Calculated properties

monoclinic gallium telluride; r2SCAN+rVV10; net magnetization: 0.00 μB per atom
zinc orthoborate (Pnnm); DFT (r2SCAN); net magnetization: 0.00 μB per atom
HgInSbTe (R3m); r2SCAN+rVV10; net magnetization: 0.00 μB per atom
KSrCu2P2 (P-3m1); DFT (r2SCAN); net magnetization: 0.00 μB per atom
Li$_{7}$Sn$_{2}$ (Cmmm); DFT (r2SCAN); net magnetization: 0.00 μB per atom
Rb$_{2}$TlLuF$_{6}$ (Fm$\bar{3}$m); DFT (r2SCAN); net magnetization: 0.00 μB per atom
BaSnS2 (P21/c); r2SCAN+rVV10; net magnetization: 0.00 μB per atom
ruthenium tetraphosphide (C2/m); DFT (r2SCAN); net magnetization: 0.00 μB per atom
W$_{2}$Ir$_{3}$Zn (P$\bar{6}$m2); DFT (r2SCAN); net magnetization: 0.00 μB per atom
thorium(IV) nitride (R$\bar{3}$m); DFT (r2SCAN); net magnetization: 0.00 μB per atom
Hg$_{2}$CdCl$_{4}$ (C2/m); HSE06+D3; net magnetization: 0.00 μB per atom
ZrNbGe2Sb2 (P4mm); DFT (r2SCAN); net magnetization: 0.00 μB per atom
Sr$_{3}$Zn$_{3}$Sb$_{4}$ (I$\bar{4}$3d); r2SCAN+rVV10; net magnetization: 0.00 μB per atom
K$_{2}$ThMo$_{3}$O$_{12}$ (C2/c); DFT (r2SCAN); net magnetization: 0.00 μB per atom
Ba$_{2}$ThSnO$_{6}$ (C2/m); r2SCAN+rVV10; net magnetization: 0.00 μB per atom
SrHf$_{2}$S$_{4}$ (P2/m); DFT (r2SCAN); net magnetization: 0.00 μB per atom